1. reaction Ti(N(CH3)2)2Cl2* → Ti(N(CH3)2)Cl2* + N(CH3)2* on Si-terminated C54-TiSi2(111) precovered with 7.3 CH3 per nm², A = 1.36 nm²: rev-vdW-DF2 (remark: this method missed its lab check on clean surfaces' barriers; the surface itself rearranges; the layer rearranges into a lower form than its reference; an adsorbed state may be short-lived; the layer has a lower arrangement that the search missed; counts from the reactant's rearranged layer; the top may be too high, as its layer is in a higher form than the reactant's; may include a further rebuilding of the surface; a lower path, on which other bonds change too, may exist) activation energy (E_a) relative to the adsorbed reactant state 3.22 eV
2. reaction Co(iPr-amd)2* → Co(iPr-amd)* + iPr-amd* on Si-terminated CoSi2(111) precovered with 0.7 iPr-amd per nm², 1.49 nm² cell, iPr-amd: N,N'-diisopropylacetamidinate: r2SCAN+rVV10//rev-vdW-DF2 (remark: the same calculation in rev-vdW-DF2 missed its lab check on clean surfaces' barriers; a lower path may have been missed; only an estimate, as no saddle converged; may be bound too weakly, as this method favours another spin) activation energy (E_a) relative to the adsorbed reactant state 1.70 eV, E_TS relative to the gas-phase reactant 0.11 eV
3. CF2 adsorbed on GaAs(110), with one OH on each top Ga and one H on each top As, coverage 0.74 per nm², intact: r2SCAN+rVV10 (remark: the surface is metastable, as it has a lower form; at best metastable, as a reacted form is lower in r2SCAN+rVV10; a bond of the surface opens) sum of the net atomic Bader charges over the adsorbate -0.71 e, adsorption-induced vacuum level shift 0.26 eV
4. bare Si0.75Ge0.25(001)-2×1, band of the symmetric As-H stretch of AsH2 bonded to Si (one mode per cell) at the reacting site after the step AsH3(g) → AsH2* + H* (at the two atoms of one dimer (bare Si and bare Si)), simulation cell of 2.4 nm²: r2SCAN+rVV10 (remark: the product may have lower forms) harmonic vibrational frequency 2129 cm-1, anharmonic wavenumber ν̃_anh (Morse approximation) 2047 cm-1, harmonic frequency of the deuterated isotopologue (D replacing H) 1515 cm-1
5. amorphous Ga-Zn-O with Ga:Zn = 1:1, quenched structure 3, no defects: HSE06 ΔSCF on r2SCAN geometries (remark: such values missed their lab check; a learned potential made the glass) shift of the average ΔBE (O 1s − Ga 2p) from its value in crystalline β-Ga2O3 -0.01 eV, change in the average core-level separation E_b(O 1s) − E_b(Zn 2p) compared with the ZnO crystal 0.03 eV
6. Ga vacancy near the interface of a HfO2 layer on a GaAs(110) substrate, 3.3 Å into GaAs from interface 2, lower (110) face of GaAs against HfO2, site bonded to 4 As: TASK (remark: one site in one model; a metastable level in HSE06; the defect moves or rebonds away from this site; includes a wider rearrangement of the stack; not converged with the cell's size; the same calculation in HSE06 missed its lab check) Fermi level position above the GaAs VBM where the stable charge state changes between +3 and +2 0.24 eV
7. bare Cu(100), ordered monolayer of the sulfonic acid C6H6O3S (R-SO3H → RSO3* + ½ H2, R = phenyl): r2SCAN+rVV10 on rev-vdW-DF2 geometries (remark: this kind of calculation missed its lab check) grafting density giving the lowest per-molecule energy (of 3.94, 4.51 and 5.26) 3.94 molecules/nm²
8. FE Hf0.5Zr0.5O2(111) (Pca2_1) between (111)-oriented iridium plates with no voltage across them, 6 cation planes thick, ordered alloy, fcc Ir strained to fit the film, abrupt single-domain model, polarization counted from cubic fluorite, with 1/2 H added for each outermost cation at its top interface, polarized toward the top interface: LDA on r2SCAN+rVV10 geometries (remark: the same calculation in HSE06 missed its lab check) n-type Schottky barrier with polarisation pointing away from the interface 1.75 eV, Φ_n (P pointing toward the interface) 1.66 eV, φ_Bp at the interface where P points from the electrode into the film 2.23 eV, hole SBH at the interface on the head side of the polarization vector 2.32 eV
9. uncovered (0001) face of ruthenium, band of the symmetric C-H stretch of CH3 bonded to C (one mode per cell) at the reacting site after the step AlMe2(OiPr) → AlMe(OiPr)* + Me*, simulation cell of 1.0 nm²: rev-vdW-DF2 (remark: not checked against measurements; the product may have lower forms) per-cell infrared absorption intensity for light polarized normal to the surface 6.8 km/mol
10. 4H-SiC, complex formed by a phosphorus substitutional on silicon and a vacancy on the silicon sublattice, minimum-energy configuration at every charge state: r²SCAN (remark: the spin is unsure; its two charges lie on unlike sites or axes; not checked against measurements) (0/-) acceptor level above the valence band 1.42 eV, shift per unit pressure of the (0/-1) defect level measured from the valence band edge, E_T − E_V 4 meV/GPa, d[E_C − ε(0/-1)]/dP -2 meV/GPa
11. amorphous ZnSnO3, reaction Zn-O + H2O → Zn-OH + H-O of one molecule with one Zn-O bond, at one 1.98 Å bond picked for a low product, with the attacked Zn bonded to 5 O, and the leaving O to 2 Zn and 2 Sn at angles of 94°, 102° and 108° to the bond: transition-state theory on r2SCAN+rVV10 (remark: not checked against measurements; a learned potential made the glass; other bonds change too; the search is unsure in glasses with a metal; the attacked bond doesn't fully break; no tunnelling or back reaction) log10 of the reaction rate per bond in s⁻¹ at 400 °C, in equilibrium with the gas at 1 bar -2.9, log10 of the reaction rate per bond in s⁻¹ at 900 °C, in equilibrium with the gas at 1 bar 0.4
12. amorphous In-Ga oxide (In:Ga = 3:1), In atom (bonded to 5 O at 2.03 to 2.23 Å), defect-free, quenched sample 5: HSE06 on r2SCAN geometries (remark: such values missed their lab check, which had only other elements; a learned potential made the glass; the sign means little, as η is near 1) ¹¹⁵In quadrupolar coupling constant C_Q -265 MHz
13. wurtzite AlN, complex formed by an oxygen substitutional on nitrogen and a titanium substitutional on aluminum, minimum-energy configuration at every charge state: HSE06 (remark: not checked against measurements) relaxation volume of the defect with charge 0 5.4 Å³, strain derivative of the formation energy in charge state 0 under tensile biaxial strain in the (001) plane -186 meV/%, dE_f/dε for uniaxial stress ∥ [100] (ε > 0 in tension, q = 0, min. over orientations) -75 meV/%, strain sensitivity of the defect formation energy under [100] uniaxial tensile stress, signed maximum over orientations (q = 0) -48 meV/%
14. gaseous PH3, name: phosphine: binary-encounter-Bethe (BEB) theory on G0W0 levels//ωB97X-D3(BJ) (remark: not checked against measurements) incident electron energy at maximum ionization cross section 60 eV
15. GaN (P63mc), recoiling Ga atom, wurtzite structure, bonded to 4 N, 192-atom cell at 0 K, kicked about 3° off [0001], 3° from pointing at a bonded neighbour, on a line that passes 0.1 Å from the N atom 1.9 Å ahead, one trajectory after a recoil of 42.8 eV: r2SCAN molecular dynamics final number of gallium vacancies (V_Ga) 0.00, final number of nitrogen vacancies (V_N) 1, final count of defect atoms (interstitials + shifted atoms + antisites) 2, number of same-species replacements 0.00, final PKA distance d_final from its starting site 0.0 Å
16. SiH2Cl2 adsorbed on Si-terminated NiSi2(111) precovered with 15.6 Ni per nm², 1.15 nm² cell: optB88-vdW//rev-vdW-DF2 (remark: the same calculation in rev-vdW-DF2 missed its lab check on clean surfaces; an adsorbed state may be short-lived; it may split as it lands; it binds differently on the clean surface) coverage-induced change in adsorption energy from the clean surface (positive if weaker) -1.21 eV
17. orthorhombic Sb2Se3 (Pnma), palladium substitutional on antimony, Wyckoff position 4c, coordinated by 5 Se at an average distance of 2.84 Å: HSE06 shortest Pd–Se bond length, q = -3 2.42 Å, Pd displacement from the ideal lattice site, charge state -3 1.40 Å
18. perovskite-phase KTaO3 with Na occupying 6 of the K sites in 8 formula units, SG P42mc, 1 SQS cell, unstressed: GGA-PBEsol (remark: not checked against measurements) calculated energy band gap 2.35 eV
19. second transition state in the aqueous cleavage of the Si-Si bond of SiF3-SiH3 (a cluster model of silicon) by HF2⁻ with NH4⁺, 3 further explicit waters, etchant at 1 mol/L, its parts already together, associative path; at this point: Si-F forms and H transfer: ωB97M-V/SMD//B3LYP-D4 Si-Si WBO (bond to leaving group) 0.88, central Si atomic charge (IAO) 1.67 e, partial charge on the leaving silicon from intrinsic atomic orbital analysis 0.27 e, bond order (Wiberg) of the nascent Si–F bond 0.15
20. the reaction 50/3 CuAl2(s) + [Cu(Me-amd)]2(g) → 8/3 Al4C3(s) + 56/3 CuAl(s) + 4 AlN(s) + 9 H2(g), Me-amd: N,N'-dimethylacetamidinate: rev-vdW-DF2 (remark: this method missed its lab check, putting depositions too far uphill) Δ_rG at 200 °C, p_i = 1 bar for every gas -20.02 eV, Δ_rG at 300 °C, p_i = 1 bar for every gas -20.63 eV, Δ_rG at 400 °C, p_i = 1 bar for every gas -21.26 eV
21. Ni(CH2CHCH2)2/CH3CH(CH3)OH thermal ALD process for Ni on Ni(111), doses: 10 Pa for 2 s then 100 Pa for 10 s, with 5 s purges: a mean-field microkinetic model on rev-vdW-DF2 (worse than guessing on published processes) (remark: this model missed its lab check; may miss an oxide, with no Hubbard U; the model has no sink for the precursor's carbon, so any that stays limits growth; by-products leave only because the model's crowding weakens their binding; unlimited, CVD-like growth from an endless supply of gas, with solid C favoured) net areal density of Ni atoms added per cycle at 300 °C 0.83 atoms/nm², net areal density of Ni atoms added per cycle at 400 °C 7.0 atoms/nm²
22. ScAl7N8 (Cm), Ag on Al's site, an ordered alloy, on the 2a site with 4 N neighbours at a mean 1.91 Å: DD-RSH-CAM shortest Ag–N bond length, q = -1 2.15 Å, Ag displacement from the ideal lattice site, charge state -1 0.10 Å, shortest Ag–N bond length, q = -2 2.26 Å, Ag displacement from the ideal lattice site, charge state -2 0.14 Å
23. free-standing GeO2(101) thin film (rutile, P42/mnm, 6 cation layers), 2×1 supercell, 2 × (NH substituted for O) per 46 Å² cell on each surface: r2SCAN+rVV10 (remark: not checked against measurements) effective coordination number in cation layer 1 from the surface, averaged over both faces 4.2, effective coordination number in cation layer 2 from the surface, averaged over both faces 5.9, effective coordination number in cation layer 3 from the surface, averaged over both faces 6.0
24. α-AlF3(01-12), 5c site, ligand transfer F* + Si(CH3)3(NMe2) → NMe2* + SiF(CH3)3, which hands NMe2 to a top Al atom (originally bonded to 5 F), cell area 1.92 nm²: r2SCAN+rVV10 zero-point energy correction to the activation barrier, relative to the adsorbed state -0.02 eV, ZPE(TS) − ZPE(separated reactants) -0.03 eV, zero-point energy correction to the pre-reaction adsorption energy -0.01 eV
25. dissociation of adsorbed CH3CH2CHCH2 into adsorbed CH3CHCHCH2 and H on Rh(100): harmonic transition-state theory on optB88-vdW//rev-vdW-DF2 (remark: the same calculation in rev-vdW-DF2 missed its lab check on barriers) log₁₀ of the forward rate constant k_f (s⁻¹) at 200 °C 11.0, log₁₀ of the forward rate constant k_f (s⁻¹) at 300 °C 11.3, log₁₀ of the forward rate constant k_f (s⁻¹) at 400 °C 11.6, lg(k_rev/s⁻¹) at 300 °C, site-normalised, unit coverages 6.4, common logarithm of the reaction probability per molecule striking the surface from the gas at 300 °C 0.0
26. antipolar o-Hf0.5Zr0.5O2 (Pbca) with Ce substituted at 12.5% of the cation sites, epitaxially strained to the (111) plane of the polar phase at +2% biaxial strain, in its own lowest-energy orientation, single Hf14Zr14Ce4O64 SQS: GGA-PBEsol (remark: not checked against measurements) energy relative to the polar orthorhombic Pca2_1 film 4.7 meV per formula unit
27. amorphous In-Ga-O with In:Ga = 1:5, Ga atom (bonded to 5 O at 1.87 to 2.08 Å), quenched structure 5, no defects: HSE06 on r2SCAN geometries (remark: such values missed their lab check; a learned potential made the glass; the sign means little, as η is near 1) NQCC C_Q for Ga-71 5.3 MHz
28. fluorinated wurtzite ZnO(10-10), with 11.9 F per nm², O atom (bonded to H and C; donating an H bond to O) of intact adsorbed hexafluoroacetylacetone (enol), coverage 0.75 per nm²: HSE06 ΔSCF on r2SCAN+rVV10 geometries (remark: not checked against measurements; the surface is metastable, as it has a lower form; at best metastable, as a reacted form is lower; a bond of the surface opens; less sure, as electrons probably drifted into a level that the hole pulls down) oxygen 1s core-level binding-energy shift relative to O bonded to H and C in gaseous Hhfac 0.64 eV
29. amorphous Ga-Zn-O with Ga:Zn = 1:2, Zn atom (with a share of the trapped electrons; neighbours O at 1.92, 2.03 and 2.25 Å; nearest metal Ga at 2.37 Å; 2.36 Å from the defect) at interstitial H (charge -1; as a hydroxyl; nearest metals Zn at 2.3 Å, Zn at 2.4 Å, Zn at 2.4 Å, Zn at 2.7 Å and Ga at 2.9 Å): r²SCAN (remark: not checked against measurements; a learned potential made the glass; it may ionize in a larger cell; metals trap two of the electrons, and in HSE06 such forms are almost never as stable as charge +1; includes a lasting rearrangement of the glass; without the cell's charged background, about 0.2 eV higher per unit of positive charge; with the core hole its sign may differ) initial-state Zn 1s binding energy relative to the average for zinc in the defect-free film 0.53 eV, Zn 1s binding energy shift without final-state effects, relative to the same atom in the absence of the defect 0.03 eV
30. aqueous Si–Si bond cleavage in SiH2(OH)-SiH3 (a cluster model of silicon) by H2O with the assistance of NH3, microsolvated by 3 extra waters, 1 mol/L etchant, associative route: ωB97M-V/SMD//B3LYP-D4 (remark: this method missed its lab check) electronic energy ΔE of the product complex referenced to the free reactants -133.7 kJ mol⁻¹
31. amorphous 2:1:1 indium-gallium-zinc oxide, O atom (bonded to 2 In and 1 Ga; 3.63 Å from the defect) at an O vacancy with one H 3.7 Å away (charge -1; as H on metal; the missing O was bonded to 1 In, 1 Ga and 1 Zn; the metals nearest to the vacant site are In at 2.2 Å, In at 2.6 Å, Ga at 3.3 Å, Zn at 3.6 Å and Ga at 3.8 Å): r²SCAN (remark: not checked against measurements; a learned potential made the glass; it may ionize in a larger cell; metals trap two of the electrons, and in HSE06 such forms are almost never as stable as charge +1; includes a lasting rearrangement of the glass; without the cell's charged background, about 0.2 eV higher per unit of positive charge; with the core hole its sign may differ) initial-state O 1s binding energy relative to the average for oxygen in the defect-free film -0.12 eV, O 1s binding energy shift without final-state effects, relative to the same atom in the absence of the defect 0.03 eV
32. bare Cu2O(111), surface O atom (bonded to 3 Cu, and to B of the adsorbate; 0.1 Å below the adsorbate-free surface's top heavy atom) beside reacted B2H6 (rearranged), coverage 0.81 per nm²: r2SCAN ΔSCF on r2SCAN+rVV10 geometries (remark: its lab check passed, but had no case like this; another termination may be more stable; the surface is metastable, as it has a lower form; includes a rearrangement of the slab; other products may be lower) O 1s core-level binding energy (CLBE, from the surface's pre-adsorption vacuum level, aligned to one measured peak) 536.89 eV, O 1s core-level shift with respect to the substrate line 1.16 eV, O 1s XPS shift due to initial-state effects, measured from the substrate's own peak 0.43 eV, final-state relaxation term in BE(O 1s) − BE(substrate O 1s) 0.73 eV